DFT results

formula  theory  remark  segregation energy from the energetically most favorable site in bulk tantalum (negative if exothermic) [eV]
diffusion of O atoms along the Σ5 (310) symmetric tilt grain boundary ([001] tilt axis) in bcc Ta  RPBE  the same calculation in r2SCAN missed its lab check  -0.44